compound & space group & theory & result \\
\hline
InAlO3 & P63/mmc & an optimally tuned hybrid (PBE-based, with a spin-orbit correction) & calculated excess of the least direct gap over the band gap, by the optimally tuned hybrid 0.33 eV \\
RbCuHfS3 & Cmcm & an optimally tuned hybrid (PBE-based, with a spin-orbit correction) & calculated excess of the least direct gap over the band gap, by the optimally tuned hybrid 0.01 eV \\
ThOS & P4/nmm & an optimally tuned hybrid (PBE-based, with a spin-orbit correction) & calculated excess of the least direct gap over the band gap, by the optimally tuned hybrid 0.00 eV \\
chalcopyrite CuAlS2 & I-42d & an optimally tuned hybrid (PBE-based, with a spin-orbit correction) & calculated excess of the least direct gap over the band gap, by the optimally tuned hybrid 0.00 eV \\
Sr4HfO6 & R-3c & an optimally tuned hybrid (PBE-based, with a spin-orbit correction) & calculated excess of the least direct gap over the band gap, by the optimally tuned hybrid 0.00 eV \\
RbLuZnSe3 & Cmcm & an optimally tuned hybrid (PBE-based, with a spin-orbit correction) & calculated excess of the least direct gap over the band gap, by the optimally tuned hybrid 0.08 eV \\
Sc6MoO12 & R-3 & an optimally tuned hybrid (PBE-based, with a spin-orbit correction) & calculated excess of the least direct gap over the band gap, by the optimally tuned hybrid 0.10 eV \\
KZnSb & P63/mmc & an optimally tuned hybrid (PBE-based, with a spin-orbit correction) & calculated excess of the least direct gap over the band gap, by the optimally tuned hybrid 0.00 eV \\
BiSbS3 & Pnma & an optimally tuned hybrid (PBE-based, with a spin-orbit correction) & calculated excess of the least direct gap over the band gap, by the optimally tuned hybrid 0.08 eV \\
CsNa2AuS2 & Pnnm & an optimally tuned hybrid (PBE-based, with a spin-orbit correction) & calculated excess of the least direct gap over the band gap, by the optimally tuned hybrid 0.04 eV \\
w-AlN & - & an optimally tuned hybrid (PBE-based) & calculated excess of the least direct gap over the band gap, by the optimally tuned hybrid 0.00 eV; tuned share of exact exchange at short range 30.0 %; spread of the Wannier function that it's tuned on 1.29 Å² \\
ZnC4O4N6H10Cl2 & P21/c & an optimally tuned hybrid (PBE-based, with a spin-orbit correction) & calculated excess of the least direct gap over the band gap, by the optimally tuned hybrid 0.14 eV \\
pucherite (BiVO4) & - & an optimally tuned hybrid (PBE-based, with a spin-orbit correction) & calculated excess of the least direct gap over the band gap, by the optimally tuned hybrid 0.00 eV \\
Al3O3N & R-3m & an optimally tuned hybrid (PBE-based) & calculated excess of the least direct gap over the band gap, by the optimally tuned hybrid 0.00 eV; tuned share of exact exchange at short range 33.8 %; spread of the Wannier function that it's tuned on 1.18 Å² \\
pyrochlore Ca2Ta2O7 & - & an optimally tuned hybrid (PBE-based, with a spin-orbit correction) & calculated excess of the least direct gap over the band gap, by the optimally tuned hybrid 0.00 eV \\
CuPt-ordered Ga0.5Al0.5As & - & an optimally tuned hybrid (PBE-based, with a spin-orbit correction) & calculated excess of the least direct gap over the band gap, by the optimally tuned hybrid 0.00 eV \\
Li2InAlTe4 & I-4 & an optimally tuned hybrid (PBE-based, with a spin-orbit correction) & calculated excess of the least direct gap over the band gap, by the optimally tuned hybrid 0.15 eV \\
Zn3WN4 & Pmn21 & an optimally tuned hybrid (PBE-based, with a spin-orbit correction) & calculated excess of the least direct gap over the band gap, by the optimally tuned hybrid 0.22 eV \\
Mg(NO3)2 & Pa-3 & an optimally tuned hybrid (PBE-based) & calculated excess of the least direct gap over the band gap, by the optimally tuned hybrid 0.00 eV; tuned share of exact exchange at short range 35.9 %; spread of the Wannier function that it's tuned on 1.82 Å² \\
spinel CdAl2O4 & Fd-3m & an optimally tuned hybrid (PBE-based, with a spin-orbit correction) & calculated excess of the least direct gap over the band gap, by the optimally tuned hybrid 0.00 eV \\
CaTe2O5 & P21/c & an optimally tuned hybrid (PBE-based, with a spin-orbit correction) & calculated excess of the least direct gap over the band gap, by the optimally tuned hybrid 0.10 eV \\
KTl2BS3 & P21/m & an optimally tuned hybrid (PBE-based, with a spin-orbit correction) & calculated excess of the least direct gap over the band gap, by the optimally tuned hybrid 0.00 eV \\
Ca2PbO4 & Pbam & an optimally tuned hybrid (PBE-based, with a spin-orbit correction) & calculated excess of the least direct gap over the band gap, by the optimally tuned hybrid 0.26 eV \\
MoN2 & P-6m2 & an optimally tuned hybrid (PBE-based, with a spin-orbit correction) & calculated excess of the least direct gap over the band gap, by the optimally tuned hybrid 0.43 eV \\
Ti3Sn7O20 & Cmmm & an optimally tuned hybrid (PBE-based, with a spin-orbit correction) & calculated excess of the least direct gap over the band gap, by the optimally tuned hybrid 0.00 eV \\
Zn3(AsO4)2 & P21/c & an optimally tuned hybrid (PBE-based, with a spin-orbit correction) & calculated excess of the least direct gap over the band gap, by the optimally tuned hybrid 0.16 eV \\
CaGe2O5 & P-1 & an optimally tuned hybrid (PBE-based, with a spin-orbit correction) & calculated excess of the least direct gap over the band gap, by the optimally tuned hybrid 0.03 eV \\
BiGaO3 & Pcca & an optimally tuned hybrid (PBE-based, with a spin-orbit correction) & calculated excess of the least direct gap over the band gap, by the optimally tuned hybrid 0.07 eV \\
kesterite Cu2ZnSnS4 & - & an optimally tuned hybrid (PBE-based, with a spin-orbit correction) & calculated excess of the least direct gap over the band gap, by the optimally tuned hybrid 0.00 eV \\
Sr2HfO4 & P42/ncm & an optimally tuned hybrid (PBE-based, with a spin-orbit correction) & calculated excess of the least direct gap over the band gap, by the optimally tuned hybrid 0.04 eV \\
LaB2O4Cl & P-1 & an optimally tuned hybrid (PBE-based, with a spin-orbit correction) & calculated excess of the least direct gap over the band gap, by the optimally tuned hybrid 0.00 eV \\
BaZnO2 & P3121 & an optimally tuned hybrid (PBE-based, with a spin-orbit correction) & calculated excess of the least direct gap over the band gap, by the optimally tuned hybrid 0.02 eV \\